First-principles data

Calculations on LaLiP₂Pb [Pmmm] with PBE+D3(BJ) (remark: doubtful: it includes the strain energy of another functional's geometry) yield an energy of formation of -0.76 eV/atom.

With PBEsol, we obtain for Cd₂N₂Zn [I4/mmm] a lowest optical phonon at the zone centre (negative if imaginary) of 63.70 cm⁻¹.